α-cristobalite SiO2(101) with 4.9 Q³ silanols/nm², O atom (in C3H9O3Si; bonded to O and C; accepting an H bond from O) of the adsorbed product of the step O-SiMe3* + O3 → O-SiMe2(OOOMe)* (earlier: SiMe3(NMe2) binds at O-H and loses NMe2 as HNMe2), adsorption density 0.61 nm⁻² by r²SCAN ΔSCF on r²SCAN+rVV10 geometries (remark: its lab check passed, but had no case like this; the product may have lower forms) => initial-state contribution to the O 1s core-level shift relative to the substrate peak 2.57 eV
hydroxylated monoclinic HfO2 (-111) facet with 2.3 terminal OH and 2.3 μ-OH groups per nm², O atom (bonded to Ru; one of 2 alike) of intact adsorbed RuO4, adsorption density 0.76 nm⁻² by r²SCAN ΔSCF on r²SCAN+rVV10 geometries (remark: not checked against measurements) => initial-state term of ΔEB(O 1s) relative to O attached to Ru in RuO4 gas -0.70 eV